[PET-OMAD-S (machine-learned potential)] BaPt2Ag2Au [Cccm]: volume = 20.3 Å³/atom